gaseous WF3(NH2), name: amidotrifluorotungsten by binary-encounter-Bethe (BEB) theory on G0W0 levels//ωB97X-D3(BJ) (remark: not checked against measurements) → total electron ionization cross section at 70 eV 10.6 Å², total electron ionization cross section at 100 eV 10.9 Å², total electron ionization cross section at 200 eV 9.49 Å², total electron ionization cross section at 500 eV 6.03 Å², total electron ionization cross section at 1000 eV 3.78 Å²
gaseous LaOBr, name: bromooxolanthanum by binary-encounter-Bethe (BEB) theory on G0W0 levels//ωB97X-D3(BJ) (remark: not checked against measurements) → total electron ionization cross section at 70 eV 12.9 Å², total electron ionization cross section at 100 eV 12.3 Å², total electron ionization cross section at 200 eV 9.48 Å², total electron ionization cross section at 500 eV 5.44 Å², total electron ionization cross section at 1000 eV 3.26 Å²